First-principles data

FeB (iron monoboride) (Cmcm, orthorhombic) (evaluated at temperature T = 300 K) was studied in r2SCAN (remark: metallic, and in good metals electrons carry most of the heat; the lattice part leaves out scattering by electrons, so may be too high), where its lattice contribution to the thermal conductivity parallel to a equals 61 W m⁻¹ K⁻¹, its b-axis lattice thermal conductivity equals 66 W m⁻¹ K⁻¹ and its lattice thermal conductivity κl in the c direction equals 66 W m⁻¹ K⁻¹. In experiments on FeB (Pnma), the thermal conductivity is 12 W/(m K) (293 K).

Within r2SCAN, Ti5Si4 (Pnma) (at 300 K) (remark: metallic, and in good metals electrons carry most of the heat; the lattice part leaves out scattering by electrons, so may be too high) is found to have a lattice contribution to the thermal conductivity parallel to a of 11 W m⁻¹ K⁻¹, a b-axis lattice thermal conductivity of 7.8 W m⁻¹ K⁻¹ and a lattice thermal conductivity κl in the c direction of 10 W m⁻¹ K⁻¹.

ZnNiF4 (Cmmm) (at 300 K) was studied in r2SCAN+U, where its lattice thermal conductivity (kL) equals 11 W m⁻¹ K⁻¹, its isotopically pure lattice thermal conductivity equals 11 W m⁻¹ K⁻¹, its lattice thermal conductivity κL for 100 nm grains equals 8.2 W m⁻¹ K⁻¹, its phononic thermal diffusivity equals 3.4 mm²/s, its volumetric heat capacity at constant volume equals 3.11 MJ/(m³ K) and its heat-capacity-weighted relative anharmonic linewidth (% of phonon frequency) equals 2.1.

Within r2SCAN+U, Fe2BP3O12 (P63/m) (at 600 K) is found to have a lattice thermal conductivity (kL) of 2.8 W m⁻¹ K⁻¹, an isotopically pure lattice thermal conductivity of 2.8 W m⁻¹ K⁻¹, a lattice thermal conductivity κL for 100 nm grains of 2.3 W m⁻¹ K⁻¹, a phononic thermal diffusivity of 0.93 mm²/s, a volumetric heat capacity at constant volume of 3.01 MJ/(m³ K) and a heat-capacity-weighted relative anharmonic linewidth (% of phonon frequency) of 5.0.

Within r2SCAN, YBiV2O8 (I-4m2, tetragonal) (evaluated at temperature T = 600 K) is found to have a lattice contribution to the thermal conductivity parallel to a of 1.7 W m⁻¹ K⁻¹, a b-axis lattice thermal conductivity of 1.7 W m⁻¹ K⁻¹ and a lattice thermal conductivity κl in the c direction of 2.4 W m⁻¹ K⁻¹.

CuMnTeS (R3m, rhombohedral) (evaluated at temperature T = 300 K) was studied in r2SCAN (remark: metallic, and in good metals electrons carry most of the heat; the lattice part leaves out scattering by electrons, so may be too high), where its lattice thermal conductivity (kL) equals 5.7 W m⁻¹ K⁻¹, its isotopically pure lattice thermal conductivity equals 5.8 W m⁻¹ K⁻¹, its lattice thermal conductivity κL for 100 nm grains equals 3.2 W m⁻¹ K⁻¹, its phononic thermal diffusivity equals 3.4 mm²/s, its volumetric heat capacity at constant volume equals 1.68 MJ/(m³ K) and its heat-capacity-weighted relative anharmonic linewidth (% of phonon frequency) equals 1.9.

MgScMoO4 (Imma) (at 300 K) was studied in r2SCAN+U, where its lattice thermal conductivity (kL) equals 31 W m⁻¹ K⁻¹, its isotopically pure lattice thermal conductivity equals 33 W m⁻¹ K⁻¹, its lattice thermal conductivity κL for 100 nm grains equals 12 W m⁻¹ K⁻¹, its phononic thermal diffusivity equals 12 mm²/s, its volumetric heat capacity at constant volume equals 2.62 MJ/(m³ K) and its heat-capacity-weighted relative anharmonic linewidth (% of phonon frequency) equals 0.72.

Within r2SCAN+rVV10, ZnAl2TeSe3 (P1, triclinic) (evaluated at temperature T = 600 K) is found to have a lattice thermal conductivity (kL) of 3.9 W m⁻¹ K⁻¹, an isotopically pure lattice thermal conductivity of 4.0 W m⁻¹ K⁻¹, a lattice thermal conductivity κL for 100 nm grains of 2.5 W m⁻¹ K⁻¹, a phononic thermal diffusivity of 2.5 mm²/s, a volumetric heat capacity at constant volume of 1.59 MJ/(m³ K) and a heat-capacity-weighted relative anharmonic linewidth (% of phonon frequency) of 1.9.